Calculated properties

Compound & Case & Method & Remark & Result \\
\hline
amorphous Ga-Zn mixed oxide with a molar Ga-to-Zn ratio of 2:1 & O atom (bonded to 3 Ga; 3.51 Å from the defect) at interstitial H (charge +1; as a hydroxyl; nearest metals Ga at 2.4 Å, Zn at 2.5 Å, Zn at 2.6 Å, Ga at 2.8 Å and Ga at 3.1 Å) & DFT-r2SCAN & such values missed their lab check; a learned potential made the glass & C_Q(¹⁷O) 5.47 MHz; electric field gradient asymmetry parameter 0.42 \\
amorphous In-Zn mixed oxide with a molar In-to-Zn ratio of 1:2 & O atom (bonded to 2 In and 2 Zn; to 2 In and 3 Zn without the defect; 3.40 Å from the defect) at interstitial H (charge +1; as a hydroxyl; nearest metals Zn at 2.3 Å, Zn at 2.5 Å, Zn at 2.5 Å, In at 2.6 Å and Zn at 2.7 Å) & LAK on r²SCAN geometries & such values missed their lab check; a learned potential made the glass; the sign means little, as η is near 1 & C_Q(¹⁷O) -2.48 MHz \\
a-In–Ga–Zn–O with cation ratio In:Ga:Zn = 1:1:2 & O atom (bonded to 2 Ga and 1 Zn; 2.60 Å from the defect) at interstitial H (charge +1; as a hydroxyl; nearest metals Ga at 2.5 Å, In at 2.6 Å, In at 2.7 Å, Ga at 2.9 Å and Zn at 3.0 Å) & HSE06 on r²SCAN geometries & such values missed their lab check; a learned potential made the glass & C_Q(¹⁷O) 5.19 MHz \\
amorphous Ga2O3 & O atom (bonded to 3 Ga; 2.70 Å from the defect) at an O vacancy holding one H (charge +1; as H on metal; the missing O was bonded to 3 Ga; nearest metals Ga at 1.9 Å, Ga at 2.0 Å, Ga at 2.4 Å, Ga at 2.8 Å and Ga at 3.6 Å) & LAK on r²SCAN geometries & such values missed their lab check; a learned potential made the glass & C_Q(¹⁷O) 5.73 MHz \\
amorphous Ga-Zn mixed oxide with a molar Ga-to-Zn ratio of 1:1 & O atom (bonded to 2 Ga and 1 Zn; 3.22 Å from the defect) at interstitial H (charge -1; as a hydroxyl; nearest metals Zn at 2.5 Å, Zn at 2.6 Å, Zn at 3.0 Å, Ga at 3.0 Å and Zn at 3.2 Å) & LAK on r²SCAN geometries & such values missed their lab check; a learned potential made the glass; metals trap two of the electrons & C_Q(¹⁷O) 3.96 MHz \\
a-In–Ga–Zn–O with cation ratio In:Ga:Zn = 3:1:1 & O atom (neighbours Zn at 1.91 Å (which has 4 O), In at 2.04 Å (4 O), In at 2.11 Å (5 O); 2.33 Å from the defect) at an O vacancy (charge 0; the missing O was bonded to 2 In and 2 Zn; nearest metals Zn at 1.5 Å, In at 1.9 Å, In at 2.3 Å, Zn at 2.3 Å and Zn at 3.5 Å) & LAK on r²SCAN geometries & such values missed their lab check; a learned potential made the glass; it may ionize in a larger cell & C_Q(¹⁷O) 4.99 MHz; electric field gradient asymmetry parameter 0.57 \\
amorphous In-Ga-Zn oxide (In:Ga:Zn = 2:3:1) & O atom (bonded to 2 In and 2 Ga; to 1 In and 2 Ga without the defect; 3.95 Å from the defect) at an O vacancy (charge 0; the missing O was bonded to 2 In, 1 Ga and 1 Zn; nearest metals Zn at 1.4 Å, In at 1.8 Å, In at 2.3 Å, Ga at 2.7 Å and Ga at 3.8 Å) & DFT-r2SCAN & such values missed their lab check; a learned potential made the glass & C_Q(¹⁷O) 3.31 MHz; electric field gradient asymmetry parameter 0.64 \\
a-In–Ga–Zn–O with cation ratio In:Ga:Zn = 1:4:1 & O atom (bonded to 1 In and 2 Ga; 3.44 Å from the defect) at an O vacancy (charge +2; the missing O was bonded to 2 Ga and 1 Zn; nearest metals Ga at 2.0 Å, Ga at 2.3 Å, Ga at 2.6 Å, Zn at 2.7 Å and In at 3.4 Å) & DFT-r2SCAN & such values missed their lab check; a learned potential made the glass; includes a lasting rearrangement of the glass & C_Q(¹⁷O) 5.07 MHz; electric field gradient asymmetry parameter 0.44 \\
a-In–Ga–Zn–O with cation ratio In:Ga:Zn = 2:1:1 & O atom (bonded to 2 In, 1 Ga and 1 Zn; 3.01 Å from the defect) at an O vacancy with one H 3.1 Å away (charge -1; as H on metal; the missing O was bonded to 1 Ga and 2 Zn; the metals nearest to the vacant site are Zn at 1.6 Å, Ga at 1.6 Å, Zn at 2.2 Å, Zn at 2.6 Å and In at 3.3 Å) & LAK on r²SCAN geometries & such values missed their lab check; a learned potential made the glass; the structure isn't a minimum in HSE06; it may ionize in a larger cell; metals trap two of the electrons, and in HSE06 such forms are almost never as stable as charge +1 & C_Q(¹⁷O) 2.61 MHz \\
amorphous In-Ga mixed oxide with a molar In-to-Ga ratio of 1:5 & O atom (bonded to 3 Ga; 4.00 Å from the defect) at an O vacancy holding one H (charge +1; as H on metal; the missing O was bonded to 4 Ga; nearest metals Ga at 1.9 Å, Ga at 2.2 Å, Ga at 2.3 Å, Ga at 2.5 Å and Ga at 3.3 Å) & LAK on r²SCAN geometries & such values missed their lab check; a learned potential made the glass & C_Q(¹⁷O) 2.52 MHz \\
amorphous In-Zn mixed oxide with a molar In-to-Zn ratio of 2:1 & O atom (bonded to 4 In and 1 Zn; to 3 In and 1 Zn without the defect; 3.74 Å from the defect) at an O vacancy (charge +2; the missing O was bonded to 3 In; nearest metals In at 2.4 Å, In at 2.5 Å, Zn at 2.8 Å, In at 3.2 Å and In at 3.4 Å) & HSE06 on r²SCAN geometries & such values missed their lab check; a learned potential made the glass; the sign means little, as η is near 1 & C_Q(¹⁷O) -1.63 MHz \\
amorphous In-Ga-Zn oxide (In:Ga:Zn = 1:3:6) & O atom (bonded to 1 In, 1 Ga and 1 Zn; 3.73 Å from the defect) at an O vacancy with one H 2.9 Å away (charge -1; as H on metal; the missing O was bonded to 1 Ga and 2 Zn; the metals nearest to the vacant site are Ga at 1.5 Å, Zn at 1.7 Å, Zn at 1.8 Å, Zn at 2.7 Å and Ga at 3.3 Å) & DFT-r2SCAN & such values missed their lab check; a learned potential made the glass; metals trap two of the electrons, and in HSE06 such forms are almost never as stable as charge +1 & C_Q(¹⁷O) 4.82 MHz; electric field gradient asymmetry parameter 0.46 \\
amorphous In-Ga mixed oxide with a molar In-to-Ga ratio of 2:1 & O atom (bonded to 3 In and 1 Ga; 3.78 Å from the defect) at an O vacancy holding one H (charge -1; as H on metal; the missing O was bonded to 1 In and 2 Ga; nearest metals Ga at 1.8 Å, Ga at 2.0 Å, In at 2.4 Å, Ga at 2.8 Å and In at 3.1 Å) & DFT-r2SCAN & such values missed their lab check; a learned potential made the glass; it may ionize in a larger cell; metals trap two of the electrons, and in HSE06 such forms are almost never as stable as charge +1 & C_Q(¹⁷O) -2.07 MHz; electric field gradient asymmetry parameter 0.69 \\
amorphous-phase In2O3 & O atom (bonded to 3 In; to 4 In without the defect; 3.68 Å from the defect) at interstitial H (charge -1; as H on metal; nearest metals In at 1.8 Å, In at 2.0 Å, In at 3.1 Å, In at 3.2 Å and In at 3.2 Å) & LAK on r²SCAN geometries & such values missed their lab check; a learned potential made the glass; usually not the lowest form at this charge & C_Q(¹⁷O) 3.12 MHz \\
amorphous In-Zn mixed oxide with a molar In-to-Zn ratio of 1:3 & O atom (bonded to 1 In and 3 Zn; 3.36 Å from the defect) at interstitial H (charge +1; as a hydroxyl; nearest metals Zn at 2.3 Å, Zn at 2.5 Å, Zn at 2.5 Å, Zn at 2.5 Å and In at 2.6 Å) & LAK on r²SCAN geometries & such values missed their lab check; a learned potential made the glass & C_Q(¹⁷O) 3.38 MHz \\
amorphous In-Ga-Zn oxide (In:Ga:Zn = 5:1:6) & O atom (bonded to 2 In and 2 Zn; 3.39 Å from the defect) at an O vacancy (charge 0; the missing O was bonded to 1 In and 2 Zn; nearest metals In at 1.3 Å, Zn at 1.7 Å, Zn at 2.7 Å, Zn at 2.8 Å and Zn at 3.2 Å) & HSE06 on r²SCAN geometries & such values missed their lab check; a learned potential made the glass; includes a lasting rearrangement of the glass & C_Q(¹⁷O) -3.04 MHz \\
amorphous Ga-Zn mixed oxide with a molar Ga-to-Zn ratio of 5:1 & O atom (bonded to 2 Ga and 1 Zn; 3.27 Å from the defect) at an O vacancy (charge +2; the missing O was bonded to 3 Ga; nearest metals Ga at 2.2 Å, Ga at 2.4 Å, Ga at 2.5 Å, Ga at 2.5 Å and Ga at 2.8 Å) & LAK on r²SCAN geometries & such values missed their lab check; a learned potential made the glass; includes a lasting rearrangement of the glass & C_Q(¹⁷O) 5.40 MHz \\
amorphous In-Zn mixed oxide with a molar In-to-Zn ratio of 5:1 & O atom (bonded to 3 In at 2.09 to 2.13 Å) (the higher in coupling of 2 such), defect-free, melt-quenched sample 6 & DFT-r2SCAN & such values missed their lab check; a learned potential made the glass & C_Q(¹⁷O) 5.57 MHz; electric field gradient asymmetry parameter 0.15 \\
amorphous Ga-Zn mixed oxide with a molar Ga-to-Zn ratio of 1:2 & O atom (bonded to 2 Ga and 1 Zn; 3.70 Å from the defect) at interstitial H (charge -1; as a hydroxyl; nearest metals Ga at 2.5 Å, Zn at 2.6 Å, Zn at 2.7 Å, Zn at 2.8 Å and Ga at 2.8 Å) & DFT-r2SCAN & such values missed their lab check; a learned potential made the glass; metals trap two of the electrons, and in HSE06 such forms are almost never as stable as charge +1 & C_Q(¹⁷O) 5.22 MHz; electric field gradient asymmetry parameter 0.67 \\
a-In–Ga–Zn–O with cation ratio In:Ga:Zn = 2:1:3 & O atom (bonded to 1 In and 2 Zn; 3.28 Å from the defect) at an O vacancy (charge 0; the missing O was bonded to 1 Ga and 3 Zn; nearest metals Ga at 1.6 Å, Zn at 1.7 Å, Zn at 1.9 Å, Zn at 2.4 Å and Zn at 3.4 Å) & DFT-r2SCAN & such values missed their lab check; a learned potential made the glass & C_Q(¹⁷O) 5.81 MHz; electric field gradient asymmetry parameter 0.36 \\
a-In–Ga–Zn–O with cation ratio In:Ga:Zn = 5:1:3 & O atom (bonded to 2 In, 1 Ga and 1 Zn; 3.59 Å from the defect) at interstitial H (charge -1; as a hydroxyl; nearest metals Ga at 2.3 Å, Zn at 2.4 Å, In at 2.7 Å, Zn at 2.8 Å and In at 2.9 Å) & LAK on r²SCAN geometries & such values missed their lab check; a learned potential made the glass; it may ionize in a larger cell; metals trap two of the electrons, and in HSE06 such forms are almost never as stable as charge +1; includes a lasting rearrangement of the glass & C_Q(¹⁷O) 2.29 MHz \\
a-In–Ga–Zn–O with cation ratio In:Ga:Zn = 3:2:1 & O atom (bonded to 3 In and 2 Zn; 3.43 Å from the defect) at interstitial H (charge +1; as a hydroxyl; nearest metals Ga at 2.4 Å, Zn at 2.7 Å, In at 2.7 Å, Ga at 2.8 Å and In at 3.2 Å) & DFT-r2SCAN & such values missed their lab check; a learned potential made the glass & C_Q(¹⁷O) -3.20 MHz; electric field gradient asymmetry parameter 0.19 \\
a-In–Ga–Zn–O with cation ratio In:Ga:Zn = 10:1:1 & O atom (bonded to 3 In at 2.02 to 2.12 Å), defect-free, melt-quenched sample 7 & HSE06 on r²SCAN geometries & such values missed their lab check; a learned potential made the glass & C_Q(¹⁷O) 5.51 MHz \\
amorphous In-Ga-Zn oxide (In:Ga:Zn = 4:2:3) & O atom (bonded to 3 In and 1 Zn; 2.94 Å from the defect) at an O vacancy holding one H (charge -1; as H on metal; the missing O was bonded to 1 In, 1 Ga and 2 Zn; nearest metals Zn at 1.6 Å, Ga at 1.7 Å, Zn at 2.0 Å, In at 2.6 Å and Zn at 3.2 Å) & DFT-r2SCAN & such values missed their lab check; a learned potential made the glass; it may ionize in a larger cell; metals trap two of the electrons, and in HSE06 such forms are almost never as stable as charge +1 & C_Q(¹⁷O) 2.31 MHz; electric field gradient asymmetry parameter 0.85 \\